First-principles data

When the band of the O-H stretch of weakly hydrogen-bonded OH bonded to Ga and Si (one mode per cell) at the reacting site before the step Ga-O-H* + HfCl4 → Ga-O-HfCl3* + HCl (earlier: GaMe3 binds at O-H and loses Me as CH4, then H2O replaces the grafted group's Me with OH, releasing CH4 (twice)) on (101) surface of α-cristobalite SiO2 with 4.9 Q³ silanols/nm² (1.6 nm² cell) is calculated with r²SCAN+rVV10 (remark: such values missed their lab check in r2SCAN+rVV10), the harmonic wavenumber is 3647 cm-1 and the harmonic wavenumber with D in place of H is 2655 cm-1.